DFT results

compound	symmetry	system	method	remark	result
wurtzite Al₀.₆₇Sc₀.₃₃N with 16.7% La on the cation sublattice	-	film orientation (0001), +2% biaxial strain, Al₂₄Sc₁₆La₈N₄₈ simulation cell, one quasi-random structure	PBEsol	the same calculation in r2SCAN+rVV10 missed its lab check	optical permittivity perpendicular to c 6.42; optical permittivity along c 6.66
the gas-phase dissociative ionization e⁻ + WOCl4(C2H4) → WOCl4 + C2H4⁺ + 2 e⁻	-	-	r2SCAN-D4//ωB97X-D3(BJ)	not checked against measurements	thermochemical threshold energy at 0 K 10.40 eV
aqueous cleavage of the Si-H bond of Si(OSiH3)3-H (a cluster model of silicon's native oxide) by F⁻	-	3 additional explicit water molecules, 1 M etchant, associative mechanism	DLPNO-CCSD(T)/CBS//B3LYP-D4 plus ωB97M-V/SMD solvation	this method missed its lab check	Gibbs energy of the reactant complex relative to the separated reactants (25 °C) 51.0 kJ/mol; Gibbs energy of the intermediate relative to the separated reactants (adduct, 25 °C) 34.2 kJ/mol; Gibbs energy of the second transition state relative to the separated reactants (Si-O forms, Si-H breaks and 2 H transfers, 25 °C) 91.6 kJ/mol; Gibbs energy of the product complex relative to the separated reactants (25 °C) -53.2 kJ/mol
H_O (one H on an O site) in amorphous In-Sn-Zn oxide with In:Sn:Zn = 3:1:2	-	per-site values, averaged	HSE06 (relaxed in HSE06)	a learned potential made the glass; not checked against measurements	reaction energy per H of filling the vacancy from H2 gas (negative if favourable) (charge 0 when empty and +1 when filled, Fermi level at the conduction band minimum) -0.55 eV
WOCl₄ on bare alpha-Al₂O₃(0001)	-	coverage 0.73 per nm², reacted: split into WOCl2 (on Al and O) and 2 × Cl (on Al), 2 W-Cl bonds opened	r2SCAN+rVV10	not checked against measurements; other products may be lower	reactive adsorption energy from the gas (negative if exothermic) -3.21 eV
a-HfO₂ (6.7 OH/nm²)	-	reaction EtSH → SEt* + H* (by S-H scission; EtSH = ethanethiol), A = 1.19 nm², P = 10 Pa	transition-state theory on rev-vdW-DF2//r2SCAN+rVV10	this method missed its lab check on sticking probabilities; one patch of a glass that a learned potential made; other bonds change too; the product can fall back, so it assumes a further step that takes 1 s; with estimated vibrations	log10 of the net rate per site in s⁻¹, ignoring competing reactions (150 °C) -5.7; log10 of the net rate per site in s⁻¹, ignoring competing reactions (250 °C) -7.2; log10 of the net rate per site in s⁻¹, ignoring competing reactions (350 °C) -8.2; log10 of the net rate per site in s⁻¹, ignoring competing reactions (450 °C) -8.9
tetragonal Pt₃Al	P4/mbm	crystal structure from r2SCAN	PBEsol + Boltzmann transport with a constant mean free path	not checked against measurements	transverse orbital magnetoresistance Δρ/ρ (averaged over three axes, with field times mean free path at 100 T nm) 2.7 %; transverse orbital magnetoresistance Δρ/ρ (averaged over three axes, with field times mean free path at 1000 T nm) 57 %; longitudinal orbital magnetoresistance Δρ/ρ (averaged over three axes, with field times mean free path at 100 T nm) 1.3 %; longitudinal orbital magnetoresistance Δρ/ρ (averaged over three axes, with field times mean free path at 1000 T nm) 22 %
the aqueous cleavage of the Si-C bond of Si(CH2SiH3)(OH)2-CH2SiH3 (a cluster model of SiC or SiCO) by HF	-	3 further explicit waters, etchant at 1 mol/L, an alternative to the lowest path found, direct path with no adduct	r2SCAN-D4/SMD//B3LYP-D4	this method missed its lab check; rough, as a constrained structure stands in for a saddle	Gibbs energy barrier at 25 °C (largest rise from the reactants or any minimum reached first) 155.1 kJ/mol
InGaZnO₄ in a low-density amorphous state at 5.24 g/cm³	-	Ga atom (bonded to 4 O; 3.88 Å from the defect) at an O vacancy (charge 0; the missing O was bonded to 1 In and 2 Zn; nearest metals In at 1.7 Å, Zn at 1.7 Å, Zn at 2.9 Å, Ga at 3.1 Å and Ga at 3.3 Å)	r2SCAN	not checked against measurements; a learned potential made the glass; with the core hole its sign may differ	initial-state Ga 1s binding-energy shift (relative to its element's mean in the defect-free film) 0.16 eV; initial-state Ga 1s binding-energy shift (relative to the same atom without the defect) 0.00 eV
gallium nitride GaN	-	substitutional copper impurity at the gallium site, ground-state structure at each charge state q	DD-r2SCAN	not checked against measurements	lowest principal value of the elastic dipole (positive if it expands the crystal) (charge -1, Fermi level at the valence band top) 1.7 eV; middle principal value of the elastic dipole (positive if it expands the crystal) (charge -1, Fermi level at the valence band top) 2.3 eV; highest principal value of the elastic dipole (positive if it expands the crystal) (charge -1, Fermi level at the valence band top) 2.3 eV
amorphous Si3N4 with 4.3 NH2 and 4.3 NH per nm², carrying the product of RuO4 → RuO4* (with new covalent bonds)	-	reaction RuO2(μ-O)2* + H2 → (RuO2(μ-O)2·H2)* (with its H-H bond parted), in-plane cell area 1.16 nm²	HSE06-D3(BJ)//r2SCAN+rVV10	not checked against measurements; its edge-sharing tetrahedra may be unusually reactive; one patch of a glass that a learned potential made; the precursor's own reaction is doubtful; the slab has a lower form	reaction energy (from the separated reactants to the adsorbed products) -2.78 eV
surface dissociation step CH₃CH₂CH₂CH* + * → CH₃CH₂CH₂C* + H* on Al/Sc-terminated Al₃Sc(111)	-	-	harmonic transition-state theory on optB88-vdW//rev-vdW-DF2	the same calculation in rev-vdW-DF2 missed its lab check on barriers	log10 of the forward rate constant in s⁻¹ (200 °C) 1.8; log10 of the forward rate constant in s⁻¹ (300 °C) 3.8; log10 of the forward rate constant in s⁻¹ (400 °C) 5.2; log10 of the backward rate constant in s⁻¹ (300 °C, per site at unit coverages) 6.7
reaction Ru(cymene)* → Ru* + cymene* on Ru(10-15)	-	cymene: p-cymene	rev-vdW-DF2	DFT didn't follow the whole path; an earlier saddle may be higher	Ru-C distance in the transition state (breaking bond) 3.70 Å; magnitude of the transition state's imaginary frequency (rigid slab) 48 cm-1; net Bader charge on the adsorbate in the transition state -0.24 e; zero-point correction to the forward barrier -0.04 eV
reaction AlH(CH₃)₂Cl* + TaCl₄* → Al(CH₃)₂Cl* + TaHCl₄* on the Al-terminated Al₃Ta(110) surface	-	-	harmonic transition-state theory on RPBE//rev-vdW-DF2	the barrier may be too low, as DFT didn't follow the whole path; a much lower path may exist	log10 of the backward rate constant in s⁻¹ (300 °C, per site at unit coverages) -0.7
clean Mo(110) surface	-	reaction SiH2(NEt2)2 → C8H21N2Si* + H* (by C-H scission; SiH2(NEt2)2 = bis(diethylamino)silane) at a full inhibitor layer of butanethiol (bound by BuSH → C4H9S* + ½ H2; 5.9 per nm²), less one molecule per cell,, A = 1.54 nm², P = 10 Pa	transition-state theory on optB88-vdW//r2SCAN+rVV10	not checked against measurements; an unconfirmed saddle; assumes that the H is carried off; with estimated vibrations	log10 of the net rate per site in s⁻¹, ignoring competing reactions (150 °C) -13.5; log10 of the net rate per site in s⁻¹, ignoring competing reactions (250 °C) -11.6; log10 of the net rate per site in s⁻¹, ignoring competing reactions (350 °C) -10.2
rock salt ZnO with Ti on 2.08% of the cation sites and compensating vacancies on 2.08% of the cation sites	-	stress-free, one quasi-random Zn46TiO48 cell	PBEsol	the same calculation in r2SCAN+rVV10 missed its lab check	energy relative to the wurtzite phase 186.1 meV per formula unit
oxygen incorporated at one Si lattice site 5.3 Å beneath the ZrSi₂(021) surface (Si-terminated)	-	axes c < a < b, O relaxes off the site	RPBE on rescaled rev-vdW-DF2 geometries	the same calculation in rev-vdW-DF2 missed its lab check on pure metals	substitution energy (O taken from gaseous H2O minus H2, Si returned to solid Si) 2.22 eV
gas-phase reaction AlH2Br → AlBr + H2	-	-	r2SCAN-D4//PBE0-D3(BJ)	the same calculation in ωB97M-V missed its lab check on main-group barriers; the program warned about an electronic state	activation enthalpy at 298 K (one step) 289.4 kJ/mol
the reaction TiI4* → TiI3* + I* on Si-terminated C54-TiSi2(111) precovered with 17.6 Ti per nm²	-	1.36 nm² cell	harmonic transition-state theory on rev-vdW-DF2	this method missed its lab check on clean surfaces' barriers; may be too fast, as any rise to the separated fragments isn't counted	log10 of the reaction probability per collision from the gas (300 °C) 0.0
polar orthorhombic (Pca21) Hf0.5Zr0.5O2 with Gd on 12.5% of the cation sites and compensating vacancies on 3.12% of the O sites	-	(001) film at -2% biaxial strain, one quasi-random Hf14Zr14Gd4O62 cell, single domain, axis 1 the long one and 3 along the polarization as counted from fluorite	r2SCAN	not checked against measurements	elastic constant C44 76 GPa; elastic constant C55 71 GPa; elastic constant C66 108 GPa
gas-phase reaction Si(NSi2H6)(OMe)3 → Si(OMe)3 + NSi2H6	-	NSi2H6: disilylamido	ωB97M-V//PBE0-D3(BJ)	not checked against measurements	bond dissociation enthalpy at 298 K 523.4 kJ/mol; Gibbs energy of reaction at 298 K and 1 bar 462 kJ/mol; Gibbs energy of reaction at 500 K and 1 bar 421 kJ/mol; Gibbs energy of reaction at 700 K and 1 bar 380 kJ/mol
F⁻ + InH₂ dissociation channel of isolated InH₂F⁻	-	-	ωB97M-V//ωB97X-D3(BJ)	not checked against measurements	dissociation energy at 0 K 2.61 eV
the product complex of the gas-phase reaction Hf(CH3)2Cp2 + SiH(OSiH3)3 → HfH(CH3)2Cp + Si(OSiH3)3(cyclo[CHCHCHCHCH])	-	singlet; second reactant: a molecular model of a hydride; surface modeled: silica	PW6B95-D3(BJ)//ωB97X-D3(BJ)	not checked against measurements	enthalpy at 298 K relative to the separated reactants 106.8 kJ/mol
cerium-doped Hf₀.₅Zr₀.₅O₂ in the polar Pca2_1 phase, Ce on 12.5% of cation sites	-	ε_biax = 0%, (001) film, one Hf₁₄Zr₁₄Ce₄O₆₄ SQS, monodomain, axes: 1 long, 3 along P (P = 0 in fluorite)	LDA	not checked against measurements	piezoelectric constant e33 -1.68 C/m²; piezoelectric constant e31 -0.96 C/m²; piezoelectric constant e32 -1.37 C/m²; piezoelectric constant e15 -0.06 C/m²; piezoelectric constant e24 0.75 C/m²
Si(110) surface with each topmost Si atom bonded to one H atom	-	etch step (*Si)(*SiH)2SiH + NH3(g) → (*Si)(*SiH)SiH(NH2) + *SiH2 (NH3 breaking the Si-Si chain bond), A_cell = 1.25 nm²	r2SCAN+rVV10	-	length of the new Si-N bond in the product 1.72 Å; length of the new Si-H bond in the product 1.49 Å
gas-phase reaction Si(NMe2) → Si + NMe2	-	-	ωB97M-V//PBE0-D3(BJ)	not checked against measurements	bond dissociation enthalpy at 298 K 385.6 kJ/mol; Gibbs energy of reaction at 298 K and 1 bar 343 kJ/mol; Gibbs energy of reaction at 500 K and 1 bar 314 kJ/mol; Gibbs energy of reaction at 700 K and 1 bar 285 kJ/mol
clean Co(0001) surface	-	reaction Hf(NMe2)4 → Hf(NMe2)3* + NMe2* (Hf(NMe2)4 = tetrakis(dimethylamido)hafnium) at a full inhibitor layer of acetic acid (bound by AcOH → C2H3O2* + ½ H2; 6.8 per nm²), less one molecule per cell,, in-plane cell area 1.47 nm²	optB88-vdW//r2SCAN+rVV10	not checked against measurements; the top may be a constrained point on the way into the layer	transition-state energy (relative to the separated reactants) -0.46 eV
intermetallic LuNiAl₄	Cmcm	DFT-r2SCAN optimised structure, a_0 < c_0 < b_0	PBEsol + Boltzmann transport with a constant mean free path	the same calculation in r2SCAN missed its lab check; so anisotropic that a polycrystal's value can lie far from the mean	apparent carrier density from the size of the mean Hall coefficient at 295 K 2.71 ×10²² cm⁻³; Hall mobility at 295 K per nm of mean free path 1.40 cm²/(V s)
germanium vacancy close to the interface between SiO₂ and Si₀.₇₅Ge₀.₂₅(001) strained to the Si lattice constant	-	6.3 angstroms inside the Si₀.₇₅Ge₀.₂₅ from interface 1, at a site with 1 Ge and 3 Si bonds	r2SCAN	one site in one model; shallow levels aren't counted; a nearby site is lower; a lower state of another sort isn't counted	stable charge with the Fermi level at the VBM of Si0.75Ge0.25 0.00 e; stable charge with the Fermi level at the CBM of Si0.75Ge0.25 -2 e
alpha-quartz SiO₂	-	hydrogen-oxygen pair (Hᵢ–Oᵢ), charge -1, C1 symmetry, local vibrational mode: the only one, mainly a stretch of O-H	r2SCAN	-	isotope shift of the harmonic wavenumber (D in place of the defect's H) -1048.1 cm-1; harmonic H/D wavenumber ratio (D in place of the defect's H) 1.375; isotope shift of the harmonic wavenumber (¹⁸O in place of ¹⁶O at an O 0.96 Å from the defect's H) -12.1 cm-1
gas-phase reaction Hf(CH3O)(MeCp)2(CH3) + Si(OH)(NH2)3 → Hf(OSi(NH2)3)(CH3O)(MeCp)2 + CH4	-	second reactant: a molecular model of a silanol on nitride; surface modeled: silicon nitride	transition-state theory with Eckart tunneling on PBE0-D3(BJ)//ωB97X-D3(BJ)	not checked against measurements	log10 of the rate constant in cm³ molecule⁻¹ s⁻¹ (100 °C, high-pressure limit) -21.0; log10 of the rate constant in cm³ molecule⁻¹ s⁻¹ (200 °C, high-pressure limit) -20.3; log10 of the rate constant in cm³ molecule⁻¹ s⁻¹ (300 °C, high-pressure limit) -19.9; log10 of the rate constant in cm³ molecule⁻¹ s⁻¹ (400 °C, high-pressure limit) -19.5
two-atom system of uncharged Fe and Tl in free space	-	energies in the center-of-mass system, collision at zero impact parameter, lowest state found	scalar-relativistic r2SCAN	not checked against measurements; lacks spin-orbit coupling, which matters here	distance of closest approach (at 1 eV) 2.003 Å; distance of closest approach (at 3 eV) 1.883 Å; distance of closest approach (at 10 eV) 1.669 Å; distance of closest approach (at 30 eV) 1.428 Å; distance of closest approach (at 100 eV) 1.139 Å